Calculated properties

We ran r2SCAN meta-GGA on CaNi$_{2}$Zn$_{3}$ (P6/mmm, no. 191) and found that its volumetric mass density is 6.37 g/cm³, its energy above the lowest-energy combination of other phases is 19 meV per atom, its cohesive energy is 2.93 eV atom⁻¹ and its density of states at the Fermi level is 0.46 per eV per atom. When Na$_{8}$Mg$_{9}$Al$_{6}$SiP$_{16}$ (Cm, no. 8) is calculated with r2SCAN meta-GGA, the volumetric mass density is 2.17 g/cm³, the energy above the lowest-energy combination of other phases is -3 meV per atom and the cohesive energy is 3.38 eV atom⁻¹. When CaNiAs (I4$_{1}$md, no. 109) is calculated with r2SCAN+rVV10, the volumetric mass density is 5.12 g/cm³, the energy above the lowest-energy combination of other phases is 2 meV per atom, the cohesive energy is 4.30 eV atom⁻¹ and the density of states at the Fermi level is 0.46 per eV per atom. When Zn$_{3}$BeSe$_{4}$ (P$\bar{4}$3m, no. 215) is calculated with r2SCAN+rVV10, the volumetric mass density is 5.15 g/cm³, the energy above the lowest-energy combination of other phases is 16 meV per atom and the cohesive energy is 3.31 eV atom⁻¹.